Computed values

At the DFT-r2SCAN level, U2B2C (space group R-3m, #166) shows a shear modulus of 143 GPa and a Young's modulus of 343 GPa.

According to r2SCAN+U, Sr2CuWO6 (space group I4/m, #87) has a calculated least direct gap of 1.26 eV.

As measured, CrVO4 (CrVO4 type, Cmcm) has an ordered moment of 2.1 μB (for Cr, neutron diffraction). At the r2SCAN+U level, CrVO4 (space group I4_1md, #109) shows a largest atomic moment of 2.30 μB, a magnetisation of 0.60 T and a lead of parallel spins over the best other order of 19.4 meV per magnetic atom.

At the DFT-r2SCAN level, SrNi2 (space group P6_3/mmc, #194) shows a density of 6.65 g/cm³, a cohesive energy of 3.58 eV/atom and a states at Fermi level of 0.73 per eV per atom.

At the r2SCAN+U level, NaNiO2 (space group Pmmn, #59) shows a formation energy of -1.35 eV per atom.

As measured, SrMg2Sb2 (P-3m1) has a density of 4.2 g/cm³ (Al2CaSi2 type, X-ray density). According to DFT-r2SCAN, SrMg2Sb2 (space group P-3m1) has a density of 4.15 g/cm³, an energy above competing phases of -119 meV/atom and a cohesive energy of 3.00 eV/atom.

At the r2SCAN+U level, MgFe3B8O16 (space group P2, #3) shows a net magnetic moment of 0.00 μB per atom.

According to DFT-r2SCAN, NaLiBa2H6 (space group R-3m, #166) has a volume of 14.0 Å³ per atom.

According to DFT-r2SCAN, LiCuFe4O8 (space group R3m, #160) has a net magnetic moment of 0.57 μB per atom.

At the DFT-PBE level, C15 ZrMn2 (space group Fd-3m, #227) shows a volume of 14.4 Å³ per atom.

According to r2SCAN+D3, La2IrI2 (space group R-3m) has a calculated band gap of 0.00 eV.

Experiment gives InSe (phase not stated) a density of 5560 kg/m³. At the DFT-r2SCAN level, InSe (space group Pnnm) shows a density of 5.80 g/cm³, an energy above competing phases of 36 meV/atom and a cohesive energy of 3.11 eV/atom.

At the DFT-r2SCAN level, TlMn2FeSe4 (space group P2, #3) shows a net magnetic moment of 0.62 μB per atom.

According to PBEsol+DMFT at 600 K with a fixed double counting, paramagnetic, Fe4TlSb12 (space group Im-3) (double counting: fixed, kelvin: 600) has a paramagnet's gap by DMFT of 0.0 eV, a mass enhancement by DMFT of 1.8, an electronic heat capacity coefficient γ by DMFT, per formula unit of 163.1 mJ/(mol K²), a paramagnet's largest lasting local moment along one axis by DMFT of 0.9 μB and a largest instantaneous local moment along one axis by DMFT of 1.84 μB.

At the DFT-r2SCAN level, Ru2Rh4Pt3B (space group C2/m, #12) shows a volume of 13.6 Å³ per atom.

At the DFT-r2SCAN level, La2Bi2Ti3O12 (space group Imm2, #44) shows a volume of 12.8 Å³ per atom.